Relaxed structures from a DFT study of Li on Al's site next to Zn on Al's site in AlN (P63mc)

They can include metastable forms and reference structures, such as a clean host or a free molecule. Learned potentials proposed many of the starting structures, and made any amorphous part.

A periodic cell (Al148LiN150Zn, net moment 3 μB), relaxed in HSE06:
300
Lattice="15.5237 0 0 -7.7618 13.4439 0 0 0 14.9044" pbc="T T T"
Al -0.001 1.793 0.002
Al 3.104 1.793 0.002
Al 6.209 1.791 0.003
Al 9.313 1.79 0.003
Al 12.418 1.791 0.003
Al -1.551 4.48 0.003
Al 1.552 4.481 0.002
Al 4.654 4.48 0.002
Al 10.867 4.482 -0.001
Al -3.106 7.168 0
Al 0.001 7.171 0.003
Al 3.103 7.171 0.003
Al -4.66 9.86 0
Al -1.551 9.86 0.004
Al 1.552 9.859 0.003
Al 4.654 9.86 0.003
Al 7.762 9.86 -0.001
Al -3.104 12.549 0.003
Al 0 12.548 0.003
Al 3.103 12.547 0.002
Al 6.207 12.548 0.003
Al -6.211 12.55 0.003
N 0 1.793 1.898
N 3.104 1.793 1.898
N 6.21 1.792 1.898
N 9.314 1.79 1.897
N 12.419 1.791 1.898
N -1.551 4.48 1.898
N 1.552 4.481 1.898
N 4.655 4.481 1.896
N 7.761 4.483 1.894
N 10.868 4.48 1.895
N -3.102 7.17 1.897
N 0.002 7.171 1.898
N 3.104 7.171 1.898
N 6.21 7.169 1.894
N 9.314 7.17 1.888
N -4.656 9.862 1.896
N -1.55 9.861 1.899
N 1.552 9.86 1.899
N 4.654 9.861 1.897
N 7.761 9.862 1.895
N -3.103 12.549 1.898
N 0 12.548 1.899
N 3.104 12.548 1.898
N 6.208 12.549 1.898
N -6.21 12.55 1.898
Al 1.553 0.898 2.485
Al 4.658 0.899 2.485
Al 7.761 0.897 2.487
Al 10.866 0.896 2.485
Al 13.971 0.897 2.485
Al 0.002 3.585 2.485
Al 3.106 3.586 2.487
Al 6.209 3.587 2.483
Al 9.312 3.585 2.478
Al 12.42 3.584 2.481
Al -1.549 6.273 2.48
Al 1.554 6.274 2.485
Al 4.658 6.274 2.483
Al 7.762 6.275 2.488
Al 10.866 6.274 2.475
Al -3.103 8.964 2.477
Al 0.002 8.963 2.485
Al 3.105 8.962 2.487
Al 6.208 8.962 2.478
Al 9.313 8.963 2.475
Al -4.657 11.655 2.48
Al -1.551 11.653 2.485
Al 1.552 11.652 2.486
Al 4.656 11.651 2.485
Al 7.761 11.653 2.481
N 1.553 0.899 4.382
N 4.657 0.898 4.381
N 7.762 0.897 4.384
N 10.868 0.895 4.381
N 13.972 0.897 4.382
N 0.002 3.585 4.382
N 3.105 3.585 4.383
N 6.206 3.585 4.375
N 9.317 3.581 4.37
N 12.424 3.582 4.378
N -1.545 6.272 4.376
N 1.554 6.273 4.381
N 4.655 6.272 4.375
N 7.766 6.276 4.388
N 10.876 6.271 4.373
N -3.1 8.966 4.375
N 0.002 8.963 4.382
N 3.105 8.963 4.384
N 6.207 8.968 4.37
N 9.316 8.973 4.373
N -4.656 11.66 4.376
N -1.551 11.653 4.382
N 1.552 11.652 4.383
N 4.657 11.653 4.381
N 7.761 11.658 4.378
Al 10.866 4.474 4.95
Al -3.094 7.172 4.95
Al -4.651 9.868 4.95
Al 7.754 9.863 4.95
Al 0.001 1.793 4.967
Al 3.106 1.795 4.968
Al 6.209 1.796 4.97
Al 9.315 1.793 4.97
Al 12.419 1.791 4.966
Al -1.55 4.481 4.965
Al 1.554 4.482 4.968
Al 4.66 4.483 4.97
Al 7.762 4.475 4.978
Al 0.005 7.17 4.965
Al 3.107 7.169 4.97
Al 6.204 7.174 4.978
Al 9.324 7.176 4.962
Al -1.549 9.861 4.966
Al 1.554 9.859 4.969
Al 4.658 9.86 4.97
Al 0.001 12.55 4.969
Al 3.105 12.548 4.968
Al 6.208 12.549 4.966
Al -6.209 12.551 4.964
Al -3.103 12.553 4.965
N 7.765 4.373 6.848
N -3.071 7.176 6.849
N 6.117 7.227 6.848
N 9.427 7.236 6.84
N -4.635 9.886 6.848
N 0 1.793 6.866
N 3.102 1.792 6.867
N 6.2 1.778 6.866
N 9.324 1.776 6.868
N 12.421 1.79 6.865
N -1.551 4.48 6.866
N 1.55 4.48 6.867
N 4.654 4.48 6.869
N 10.871 4.47 6.851
N 0.004 7.171 6.863
N 3.087 7.17 6.866
N -1.548 9.862 6.865
N 1.551 9.861 6.867
N 4.647 9.877 6.868
N 7.753 9.869 6.85
N 0.001 12.546 6.867
N 3.104 12.548 6.866
N -6.21 12.55 6.866
N -3.102 12.551 6.863
N 6.208 12.552 6.865
Al 7.76 0.897 7.448
Al 13.972 0.897 7.449
Al 9.313 3.572 7.448
Al 12.421 3.581 7.444
Al -1.539 6.273 7.445
Zn 7.784 6.287 7.411
Al 10.892 6.274 7.366
Al -3.1 8.966 7.437
Al 0.003 8.963 7.448
Al 3.105 8.962 7.448
Al 6.197 8.968 7.448
Al 9.326 8.985 7.366
Al -4.652 11.664 7.444
Al -1.551 11.655 7.448
Al 1.553 11.652 7.45
Al 7.759 11.655 7.443
Al 1.551 0.899 7.451
Al 4.654 0.896 7.45
Al 10.869 0.891 7.451
Al 0.001 3.584 7.451
Al 3.106 3.586 7.452
Al 6.209 3.576 7.451
Al 1.55 6.272 7.45
Al 4.649 6.279 7.451
Al 4.654 11.657 7.451
N 4.649 0.892 9.35
N 13.972 0.897 9.348
N 12.425 3.573 9.347
N 11.072 6.157 9.275
N -1.538 6.271 9.347
N -3.099 8.966 9.346
N 0 8.962 9.349
N 9.315 9.2 9.275
N -4.653 11.665 9.347
N -1.554 11.652 9.349
N 7.754 11.663 9.347
N 1.549 0.896 9.35
N 7.758 0.891 9.35
N 10.869 0.892 9.352
N -0.002 3.583 9.35
N 3.099 3.582 9.352
N 6.19 3.558 9.353
N 9.313 3.568 9.356
N 7.617 6.19 9.44
N 1.544 6.27 9.35
N 4.624 6.271 9.353
N 3.098 8.963 9.35
N 6.193 8.971 9.356
N 1.551 11.651 9.35
N 4.654 11.656 9.352
Li 9.274 7.147 9.82
Al 0 1.793 9.937
Al 3.101 1.793 9.936
Al 6.201 1.778 9.939
Al 9.312 1.775 9.938
Al 12.421 1.78 9.939
Al -1.55 4.478 9.938
Al 1.551 4.479 9.936
Al 4.653 4.479 9.937
Al 0.01 7.172 9.94
Al 3.087 7.171 9.939
Al -1.54 9.866 9.936
Al 1.551 9.861 9.936
Al 4.64 9.866 9.938
Al 0 12.546 9.936
Al 3.101 12.546 9.938
Al -6.212 12.552 9.938
Al -3.098 12.556 9.94
Al 6.199 12.556 9.939
Al 7.744 4.414 9.964
Al 10.861 4.41 9.968
Al -3.043 7.202 9.968
Al 6.142 7.189 9.964
Al -4.599 9.897 9.968
Al 7.697 9.89 9.968
N -0.002 1.792 11.834
N 3.102 1.791 11.835
N 6.206 1.786 11.837
N 9.313 1.787 11.837
N 12.418 1.791 11.835
N -1.554 4.481 11.835
N 1.549 4.481 11.835
N 4.654 4.48 11.837
N 10.865 4.473 11.843
N -3.098 7.174 11.842
N -0.002 7.17 11.836
N 3.097 7.171 11.837
N -4.651 9.863 11.842
N -1.554 9.859 11.834
N 1.549 9.859 11.834
N 4.651 9.862 11.836
N 7.753 9.863 11.843
N -6.211 12.547 11.835
N -3.106 12.546 11.836
N -0.002 12.545 11.834
N 3.102 12.547 11.836
N 6.208 12.548 11.835
N 7.76 4.462 11.851
N 6.191 7.179 11.851
N 9.317 7.172 11.854
Al 1.551 0.897 12.422
Al 4.654 0.895 12.424
Al 7.759 0.893 12.423
Al 10.865 0.894 12.424
Al 13.971 0.896 12.424
Al 0 3.584 12.422
Al 3.102 3.584 12.421
Al 6.201 3.579 12.428
Al 9.311 3.577 12.435
Al 12.422 3.582 12.429
Al -1.549 6.27 12.43
Al 1.55 6.272 12.424
Al 4.647 6.271 12.428
Al 7.768 6.278 12.39
Al 10.851 6.281 12.406
Al 9.312 8.947 12.406
Al -3.102 8.965 12.436
Al 0 8.963 12.423
Al 3.1 8.962 12.423
Al 6.201 8.965 12.435
Al -4.659 11.656 12.43
Al -1.553 11.652 12.423
Al 1.55 11.651 12.422
Al 4.654 11.652 12.424
Al 7.76 11.656 12.429
N 1.551 0.897 14.318
N 4.655 0.896 14.32
N 7.761 0.895 14.319
N 10.866 0.895 14.319
N 13.971 0.896 14.319
N -0.001 3.584 14.318
N 3.102 3.584 14.318
N 6.205 3.582 14.322
N 9.315 3.582 14.326
N 12.421 3.583 14.321
N -1.551 6.273 14.322
N 1.55 6.273 14.32
N 4.652 6.272 14.322
N 7.757 6.271 14.306
N 10.871 6.271 14.314
N -3.104 8.964 14.325
N -0.001 8.963 14.319
N 3.102 8.963 14.319
N 6.206 8.965 14.325
N 9.314 8.969 14.314
N -4.658 11.654 14.322
N -1.553 11.651 14.319
N 1.551 11.651 14.319
N 4.656 11.652 14.319
N 7.76 11.655 14.321
Al 7.759 4.484 14.9
Al 6.21 7.167 14.9
Al 9.311 7.169 14.885

A periodic cell (Al148LiN150Zn, charge -1, net moment 2 μB), relaxed in HSE06:
300
Lattice="15.5237 0 0 -7.7618 13.4439 0 0 0 14.9044" pbc="T T T"
Al -0.007 1.789 0.001
Al 3.102 1.793 0.002
Al 6.206 1.804 0.003
Al -1.552 4.482 0.002
Al 1.551 4.479 0.002
Al 4.654 4.48 0.002
Al 7.756 4.487 0.002
Al -3.106 7.17 -0.001
Al -0.004 7.16 0.003
Al 3.112 7.162 0.003
Al 6.211 7.163 0.002
Al 9.313 7.17 -0.001
Al 1.56 9.775 0.027
Al -4.658 9.859 -0.001
Al -6.209 12.549 0.002
Al -3.116 12.55 0.003
Al -0.069 12.597 0.027
N 0.002 1.794 1.901
N 3.102 1.795 1.9
N 6.195 1.815 1.9
N 9.299 1.813 1.905
N 12.434 1.819 1.901
N -1.549 4.486 1.9
N 1.552 4.479 1.9
N 4.654 4.48 1.9
N 7.755 4.49 1.902
N 10.865 4.487 1.9
N 3.117 7.147 1.9
N -3.106 7.171 1.899
N -0.011 7.152 1.899
N 6.213 7.161 1.902
N 9.314 7.171 1.899
N 1.556 9.726 1.866
N 4.667 9.837 1.905
N -4.657 9.858 1.899
N -1.553 9.859 1.896
N 7.766 9.856 1.9
N -6.204 12.55 1.9
N -3.127 12.548 1.899
N 6.239 12.548 1.901
N -0.114 12.618 1.866
N 3.193 12.599 2.069
Al 1.551 0.897 2.484
Al 4.657 0.898 2.481
Al 7.75 0.907 2.487
Al 13.969 0.895 2.479
Al 10.87 0.962 2.482
Al -0.001 3.585 2.484
Al 3.104 3.585 2.484
Al 6.205 3.593 2.488
Al 9.308 3.596 2.484
Al 12.423 3.597 2.482
Al -1.556 6.271 2.487
Al 1.553 6.274 2.481
Al 4.661 6.267 2.488
Al 7.763 6.275 2.487
Al 10.866 6.276 2.483
Al 3.108 8.948 2.487
Al -3.102 8.965 2.482
Al 0.002 8.951 2.484
Al 6.215 8.953 2.484
Al 9.315 8.962 2.483
Zn 1.513 11.629 2.468
Al 4.715 11.623 2.482
Al -4.662 11.651 2.487
Al -1.562 11.66 2.484
Al 7.774 11.65 2.482
N 1.553 0.896 4.383
N 4.655 0.898 4.382
N 7.758 0.904 4.39
N 10.869 0.913 4.388
N 13.973 0.898 4.382
N 0 3.586 4.383
N 3.104 3.585 4.384
N 6.208 3.59 4.387
N 9.313 3.592 4.385
N 12.42 3.593 4.383
N -1.554 6.275 4.385
N 1.552 6.272 4.382
N 4.66 6.271 4.387
N 7.764 6.276 4.386
N 10.867 6.277 4.383
N -3.104 8.964 4.382
N -0.001 8.96 4.387
N 3.109 8.956 4.39
N 6.215 8.959 4.385
N 9.317 8.962 4.383
N 4.672 11.646 4.388
N 7.769 11.65 4.383
N -4.658 11.651 4.385
N -1.556 11.653 4.387
N 1.56 11.656 4.503
Al 0 1.793 4.966
Al 3.104 1.793 4.967
Al 6.208 1.795 4.968
Al 9.311 1.796 4.968
Al 12.423 1.798 4.967
Al -1.552 4.483 4.969
Al 1.551 4.482 4.967
Al 4.656 4.481 4.971
Al 7.761 4.484 4.97
Al 10.867 4.484 4.968
Al -3.105 7.172 4.968
Al 0 7.171 4.967
Al 3.105 7.168 4.968
Al 6.211 7.17 4.97
Al 9.315 7.171 4.969
Al -4.656 9.859 4.968
Al -1.549 9.862 4.965
Al 1.556 9.861 4.971
Al 4.658 9.855 4.968
Al 7.764 9.859 4.968
Al -6.208 12.548 4.969
Al -3.104 12.548 4.967
Al 6.216 12.55 4.967
Al 0.004 12.551 4.971
Al 3.112 12.552 4.965
N 0 1.793 6.865
N 3.103 1.793 6.866
N 6.205 1.797 6.866
N 9.315 1.796 6.867
N 12.423 1.798 6.865
N -1.552 4.482 6.867
N 1.551 4.48 6.866
N 4.655 4.481 6.868
N 7.761 4.483 6.868
N 10.867 4.484 6.866
N -3.106 7.17 6.866
N -0.001 7.166 6.866
N 3.106 7.165 6.866
N 6.21 7.169 6.868
N 9.314 7.171 6.868
N 1.553 9.847 6.879
N -4.658 9.859 6.866
N -1.554 9.858 6.865
N 4.66 9.858 6.867
N 7.763 9.859 6.866
N -6.21 12.549 6.867
N -3.11 12.549 6.866
N 6.215 12.549 6.865
N -0.011 12.555 6.879
N 3.12 12.557 6.873
Al 7.76 0.902 7.449
Al -0.001 8.96 7.448
Al 3.108 8.959 7.449
Al -1.556 11.652 7.448
Al 1.558 11.655 7.427
Al 1.551 0.897 7.453
Al 4.655 0.898 7.45
Al 10.87 0.899 7.452
Al 13.971 0.897 7.452
Al -0.001 3.584 7.452
Al 3.103 3.585 7.453
Al 6.208 3.587 7.452
Al 9.315 3.586 7.452
Al 12.419 3.586 7.453
Al -1.554 6.273 7.451
Al 1.552 6.273 7.45
Al 4.657 6.273 7.452
Al 7.762 6.275 7.454
Al 10.866 6.274 7.454
Al -3.105 8.963 7.451
Al 6.21 8.963 7.452
Al 9.314 8.963 7.454
Al -4.659 11.652 7.451
Al 4.661 11.654 7.452
Al 7.762 11.652 7.453
N 1.55 0.897 9.35
N 4.654 0.898 9.347
N 7.759 0.904 9.344
N 10.867 0.899 9.347
N 13.97 0.896 9.347
N -0.002 3.584 9.35
N 6.208 3.587 9.349
N 9.314 3.588 9.347
N 12.417 3.585 9.349
N -1.555 6.272 9.349
N 1.551 6.271 9.347
N 4.658 6.272 9.349
N -3.109 8.961 9.348
N -0.006 8.958 9.345
N 3.109 8.957 9.344
N 6.211 8.962 9.347
N -1.56 11.65 9.345
N -4.661 11.651 9.349
N 1.554 11.653 9.341
N 4.659 11.651 9.347
N 7.761 11.651 9.349
N 3.103 3.585 9.35
N 7.762 6.274 9.35
N 10.865 6.274 9.351
N 9.313 8.963 9.351
Al -0.004 1.791 9.939
Al 3.102 1.792 9.937
Al 6.207 1.795 9.934
Al 9.316 1.793 9.936
Al 12.417 1.791 9.942
Al -1.555 4.479 9.938
Al 1.55 4.48 9.937
Al 4.656 4.481 9.936
Al 7.762 4.481 9.937
Al 10.865 4.48 9.94
Al -3.106 7.169 9.937
Al -0.002 7.167 9.932
Al 3.105 7.168 9.934
Al 6.209 7.171 9.937
Al 9.313 7.17 9.939
Al -4.659 9.859 9.937
Al -1.555 9.858 9.93
Al 1.553 9.854 9.911
Al 4.658 9.861 9.936
Al 7.759 9.86 9.94
Al -6.214 12.547 9.938
Al -3.109 12.549 9.932
Al 6.206 12.548 9.942
Al -0.004 12.552 9.911
Al 3.11 12.551 9.937
N -0.002 1.792 11.835
N 3.101 1.792 11.834
N 6.202 1.795 11.829
N 9.308 1.795 11.823
N 12.42 1.792 11.83
N -1.554 4.48 11.833
N 1.55 4.479 11.834
N 4.654 4.48 11.832
N 7.759 4.482 11.832
N 10.865 4.481 11.836
N -3.106 7.17 11.833
N -0.002 7.164 11.827
N 3.103 7.164 11.829
N 6.209 7.169 11.832
N 9.313 7.17 11.835
N 1.551 9.846 11.807
N -4.659 9.859 11.833
N -1.555 9.858 11.825
N 4.656 9.853 11.823
N 7.76 9.859 11.836
N -6.212 12.548 11.833
N 3.104 12.548 11.84
N 6.209 12.55 11.83
N -3.111 12.55 11.827
N -0.012 12.554 11.807
Al 1.547 11.649 12.343
Al 1.548 0.895 12.423
Al 4.655 0.897 12.42
Al 7.762 0.902 12.411
Al 13.964 0.893 12.428
Al -0.004 3.583 12.423
Al 3.103 3.585 12.421
Al 6.208 3.586 12.419
Al 9.312 3.581 12.428
Al 12.416 3.579 12.428
Al -1.554 6.271 12.419
Al 1.551 6.273 12.42
Al 4.657 6.273 12.419
Al 7.76 6.273 12.422
Al 10.865 6.272 12.423
Al -3.106 8.963 12.42
Al -0.002 8.959 12.405
Al 3.109 8.961 12.411
Al 6.204 8.964 12.428
Al 9.311 8.963 12.423
Al -4.661 11.652 12.419
Al -1.557 11.653 12.405
Al 7.754 11.653 12.428
Al 10.861 0.901 12.464
Al 4.658 11.646 12.464
N 1.328 11.523 14.232
N 1.553 0.898 14.32
N 4.654 0.899 14.319
N 7.751 0.917 14.302
N 13.971 0.897 14.323
N 10.85 1.001 14.309
N 0.001 3.585 14.32
N 3.103 3.585 14.318
N 6.204 3.592 14.316
N 9.298 3.608 14.321
N 12.428 3.603 14.321
N -1.554 6.274 14.315
N 1.552 6.271 14.319
N 4.659 6.267 14.316
N 7.762 6.275 14.318
N 10.866 6.277 14.32
N -0.014 8.946 14.297
N 3.116 8.944 14.302
N 6.221 8.938 14.322
N -3.106 8.963 14.317
N 9.316 8.962 14.32
N -1.574 11.648 14.297
N 4.739 11.586 14.309
N -4.658 11.651 14.315
N 7.781 11.652 14.321
Li 3.191 12.598 14.828
Al 9.322 1.799 14.902
Al 12.398 1.789 14.898
Al 10.864 4.478 14.901
Al -1.551 9.86 14.902
Al 4.666 9.863 14.902
Al 7.757 9.86 14.901
Al 6.195 12.533 14.898

A periodic cell (Al148LiN150Zn, charge -2, net moment 1 μB), relaxed in HSE06:
300
Lattice="15.5237 0 0 -7.7618 13.4439 0 0 0 14.9044" pbc="T T T"
Al -0.004 1.791 0.003
Al 3.105 1.793 0.003
Al 6.215 1.789 0.002
Al -1.55 4.484 0.003
Al 1.553 4.482 0.003
Al 4.655 4.481 0.003
Al 7.756 4.483 0.002
Al -3.104 7.17 0
Al -0.003 7.168 0.004
Al 3.104 7.178 0.002
Al 6.208 7.165 0.002
Al 9.312 7.169 0
Al -4.657 9.861 0
Al -6.207 12.549 0.003
Al -3.109 12.547 0.004
N 0.005 1.796 1.904
N 3.102 1.796 1.902
N 6.195 1.815 1.901
N 9.3 1.813 1.904
N 12.44 1.823 1.903
N -1.547 4.486 1.903
N 1.553 4.478 1.902
N 4.655 4.481 1.902
N 7.755 4.49 1.904
N 10.865 4.487 1.902
N -0.013 7.146 1.903
N 3.117 7.147 1.901
N -3.108 7.169 1.901
N 6.213 7.161 1.904
N 9.313 7.17 1.901
N 1.551 9.724 1.857
N 4.667 9.838 1.904
N -4.66 9.858 1.901
N -1.557 9.857 1.896
N 7.765 9.856 1.902
N -3.132 12.55 1.903
N -6.203 12.551 1.903
N -0.118 12.615 1.857
N 6.246 12.551 1.903
N 3.201 12.604 2.096
Zn 1.515 11.631 2.447
Al 1.553 0.897 2.484
Al 4.659 0.896 2.48
Al 7.751 0.895 2.473
Al 13.969 0.896 2.478
Al 10.873 0.962 2.473
Al 0 3.586 2.484
Al 3.105 3.586 2.485
Al 6.206 3.59 2.486
Al 9.307 3.591 2.48
Al 12.425 3.597 2.482
Al -1.555 6.272 2.487
Al 1.553 6.277 2.48
Al 4.659 6.269 2.486
Al 7.762 6.275 2.487
Al 10.866 6.275 2.483
Al -3.101 8.966 2.48
Al 0.006 8.954 2.472
Al 3.098 8.955 2.473
Al 6.211 8.955 2.48
Al 9.314 8.962 2.483
Al 4.716 11.625 2.473
Al -4.661 11.651 2.487
Al -1.557 11.662 2.472
Al 7.775 11.651 2.482
N 1.553 0.897 4.385
N 4.655 0.898 4.383
N 7.757 0.904 4.384
N 10.87 0.916 4.386
N 13.975 0.899 4.384
N 0 3.587 4.385
N 3.105 3.586 4.386
N 6.208 3.59 4.387
N 9.313 3.593 4.384
N 12.421 3.594 4.385
N -1.555 6.274 4.387
N 1.552 6.272 4.383
N 4.66 6.271 4.387
N 7.764 6.275 4.387
N 10.866 6.277 4.384
N -3.106 8.962 4.382
N -0.003 8.958 4.382
N 3.109 8.956 4.384
N 6.215 8.958 4.384
N 9.316 8.962 4.384
N -4.659 11.65 4.387
N 4.675 11.646 4.386
N 7.77 11.65 4.385
N -1.559 11.652 4.382
N 1.557 11.655 4.506
Al 0 1.793 4.967
Al 3.106 1.792 4.968
Al 6.211 1.793 4.964
Al 9.31 1.793 4.962
Al 12.422 1.797 4.965
Al -1.552 4.484 4.97
Al 1.552 4.483 4.968
Al 4.657 4.482 4.971
Al 7.762 4.482 4.969
Al 10.866 4.483 4.967
Al -3.105 7.173 4.968
Al 0 7.174 4.964
Al 3.105 7.172 4.964
Al 6.21 7.17 4.969
Al 9.315 7.171 4.97
Al -4.655 9.858 4.968
Al -1.547 9.862 4.96
Al 1.555 9.864 4.962
Al 4.655 9.856 4.962
Al 7.762 9.859 4.967
Al -6.208 12.548 4.97
Al -3.102 12.547 4.964
Al 0.005 12.548 4.962
Al 6.215 12.549 4.965
Al 3.108 12.55 4.954
N 0.002 1.794 6.866
N 3.103 1.794 6.867
N 6.205 1.797 6.864
N 9.314 1.796 6.863
N 12.423 1.798 6.864
N -1.552 4.482 6.868
N 1.552 4.48 6.867
N 4.656 4.481 6.869
N 7.761 4.483 6.868
N 10.867 4.484 6.866
N -3.106 7.17 6.867
N -0.002 7.166 6.864
N 3.106 7.165 6.864
N 6.21 7.17 6.868
N 9.314 7.171 6.869
N 1.553 9.844 6.872
N -4.658 9.858 6.867
N -1.555 9.858 6.862
N 4.66 9.858 6.863
N 7.763 9.859 6.866
N -6.209 12.549 6.868
N -3.11 12.549 6.864
N 6.216 12.549 6.864
N -0.013 12.556 6.872
N 3.122 12.558 6.865
Al 7.761 0.898 7.448
Al 0.001 8.962 7.448
Al 3.105 8.962 7.448
Al -1.553 11.653 7.448
Al 1.557 11.655 7.418
Al 1.551 0.897 7.454
Al 4.658 0.896 7.45
Al 10.869 0.896 7.451
Al 13.97 0.896 7.452
Al 0 3.585 7.454
Al 3.104 3.585 7.454
Al 6.209 3.585 7.453
Al 9.315 3.584 7.452
Al 12.419 3.585 7.454
Al -1.552 6.274 7.452
Al 1.552 6.275 7.45
Al 4.656 6.274 7.453
Al 7.761 6.274 7.455
Al 10.867 6.274 7.455
Al -3.103 8.964 7.452
Al 6.208 8.965 7.452
Al 9.313 8.964 7.455
Al -4.657 11.652 7.452
Al 4.657 11.655 7.451
Al 7.761 11.652 7.454
N 4.655 0.897 9.347
N 7.76 0.902 9.341
N 10.867 0.898 9.344
N 13.971 0.897 9.345
N 6.208 3.587 9.349
N 9.314 3.587 9.347
N 12.418 3.586 9.349
N -1.554 6.273 9.349
N 1.552 6.272 9.347
N 4.657 6.273 9.349
N -3.108 8.962 9.349
N -0.005 8.96 9.342
N 3.108 8.959 9.341
N 6.211 8.962 9.347
N -1.558 11.65 9.342
N -4.66 11.651 9.349
N 1.554 11.653 9.326
N 4.658 11.652 9.344
N 7.761 11.651 9.349
N 1.551 0.897 9.35
N -0.001 3.585 9.35
N 3.104 3.585 9.351
N 7.761 6.274 9.351
N 10.865 6.273 9.352
N 9.313 8.963 9.352
Al -0.004 1.791 9.941
Al 3.104 1.791 9.939
Al 6.211 1.791 9.937
Al 9.316 1.789 9.939
Al 12.415 1.788 9.943
Al -1.555 4.48 9.94
Al 1.551 4.483 9.939
Al 4.657 4.482 9.939
Al 7.763 4.479 9.94
Al 10.865 4.478 9.943
Al -3.105 7.17 9.939
Al 0 7.172 9.936
Al 3.104 7.173 9.937
Al 6.208 7.173 9.94
Al 9.313 7.17 9.941
Al -4.658 9.859 9.939
Al -1.551 9.86 9.936
Al 1.553 9.864 9.925
Al 4.655 9.863 9.939
Al 7.758 9.861 9.943
Al -6.213 12.547 9.94
Al -3.104 12.547 9.936
Al 0.005 12.547 9.925
Al 6.203 12.547 9.943
Al 3.101 12.546 9.95
N 0 1.793 11.836
N 3.103 1.793 11.835
N 6.204 1.795 11.829
N 9.309 1.795 11.822
N 12.423 1.793 11.828
N -1.553 4.481 11.834
N 1.551 4.48 11.835
N 4.656 4.481 11.834
N 7.76 4.482 11.833
N 10.865 4.48 11.838
N -3.107 7.169 11.835
N -0.002 7.165 11.828
N 3.104 7.165 11.829
N 6.209 7.169 11.833
N 9.313 7.17 11.837
N 1.551 9.848 11.807
N -4.659 9.859 11.835
N -1.555 9.858 11.827
N 4.656 9.854 11.822
N 7.76 9.859 11.838
N -6.211 12.548 11.834
N -3.111 12.55 11.828
N 3.1 12.546 11.837
N -0.01 12.553 11.807
N 6.211 12.552 11.828
Al 1.55 0.895 12.425
Al 4.659 0.894 12.424
Al 7.766 0.891 12.419
Al 13.963 0.892 12.429
Al -0.003 3.584 12.425
Al 3.104 3.585 12.423
Al 6.21 3.583 12.423
Al 9.313 3.575 12.432
Al 12.417 3.576 12.432
Al -1.551 6.273 12.424
Al 1.551 6.277 12.424
Al 4.655 6.276 12.423
Al 7.759 6.273 12.425
Al 10.866 6.271 12.426
Al -3.102 8.965 12.425
Al 0.005 8.966 12.422
Al 3.102 8.969 12.419
Al 6.199 8.967 12.432
Al 9.311 8.965 12.426
Al -4.658 11.653 12.424
Al -1.547 11.655 12.422
Al 7.752 11.655 12.432
Al 10.862 0.891 12.471
Al 1.541 11.645 12.458
Al 4.65 11.652 12.471
N 1.555 0.9 14.322
N 4.652 0.9 14.321
N 7.751 0.909 14.304
N 13.979 0.901 14.323
N 10.865 1.015 14.307
N 0.004 3.586 14.322
N 3.104 3.585 14.32
N 6.203 3.588 14.319
N 9.297 3.607 14.324
N 12.433 3.606 14.323
N -1.555 6.27 14.318
N 1.552 6.268 14.321
N 4.656 6.267 14.319
N 7.76 6.273 14.32
N 10.865 6.275 14.322
N -0.022 8.93 14.305
N 3.11 8.948 14.304
N 6.219 8.938 14.324
N -3.111 8.96 14.32
N 9.314 8.961 14.322
N -1.593 11.65 14.305
N 1.423 11.577 14.279
N 4.759 11.591 14.307
N -4.662 11.652 14.318
N 7.787 11.654 14.323
Li 3.071 12.529 14.744
Al 9.325 1.782 14.895
Al 12.4 1.787 14.897
Al 10.865 4.473 14.901
Al -1.544 9.864 14.896
Al 1.543 9.868 14.898
Al 4.653 9.874 14.895
Al 7.753 9.863 14.901
Al 0.003 12.536 14.898
Al 6.194 12.535 14.897
